Computed values

HfGe (Pnma)
functional: r2SCAN
absorption of a small sphere in water (400 to 700 nm): 14 μm²/μm³
absorption of a small sphere in water (700 to 1350 nm): 5.0 μm²/μm³